Calculated properties

Task: estimate the r²SCAN with HSE06 band edges result for a B atom occupying a La lattice site in hexagonal lanthana (using elemental reference phases for the atomic chemical potentials) (remark: not checked against measurements).
Answer: formation energy with Fermi level in mid gap 4.07 eV and most stable charge with Fermi level in mid gap 0.00 e

Q: What does r²SCAN+rVV10 with HSE06 band edges give for an I atom occupying an As lattice site in tetragonal Al2 As1 Sb1 in P-4m2, no. 115 (ordered structure, atoms exchanged with the bulk elements) (remark: not converged with the cell's size; not checked against measurements)?
A: The formation energy with Fermi level in mid gap is 1.63 eV and the most stable charge with Fermi level in mid gap is 2 e.

Task: estimate the HSE06 result for a Mn atom occupying a B lattice site in monoclinic Al7 B1 N8 in Cm, no. 8 (ordered structure, atoms exchanged with the bulk elements) (remark: a hybrid suits this metal reservoir poorly; not checked against measurements).
Answer: formation energy with Fermi level in mid gap -0.78 eV, most stable charge with Fermi level in mid gap -1 e, formation energy with Fermi level at valence band top (charge +2) -1.31 eV, formation energy with Fermi level at valence band top (charge +1) -0.95 eV, formation energy with Fermi level at valence band top (charge 0) -0.11 eV and formation energy with Fermi level at valence band top (charge -1) 1.75 eV

Task: estimate the rev-vdW-DF2 with HSE06 band edges result for Cl on As's site in Al4Sb3As in P-43m (an ordered alloy, with the pure elements as reservoirs) (remark: not checked against measurements).
Answer: formation energy with Fermi level in mid gap 0.87 eV and most stable charge with Fermi level in mid gap 0.00 e